Simulation summary

- non-crystalline InGaZnO4, O atom (neighbours Ga at 1.88 Å (which has 4 O), Zn at 2.03 Å (4 O), In at 2.24 Å (5 O), In at 2.30 Å (5 O); 3.74 Å from the defect) at an O vacancy holding two H (charge +1; as H2; the missing O was bonded to 2 In and 1 Ga; nearest metals In at 2.1 Å, Ga at 2.3 Å, In at 3.0 Å, Ga at 3.7 Å and Ga at 3.8 Å): LAK on r2SCAN geometries (remark: a learned potential made the glass; it may ionize in a larger cell; this form is never the stable one in HSE06) spin-up minus spin-down s-electron count in the atomic PAW sphere 0.007 electrons, p contribution to the atom's net spin in its projector augmented-wave (PAW) sphere 0.032 electrons